Computed values

the study of doping limits (r²SCAN, against HSE06's band edges) gives Cd$_{2}$PI in I-42d, No. 122 a p-type pinning level E$_{pin}$ − E$_{VBM}$ of 0.73 eV, an n-type doping limit (E$_{CBM}$ − E$_{F}$) of 0.02 eV and a min(n-type doping limit below CBM, p-type doping limit above VBM) of 0.02 eV.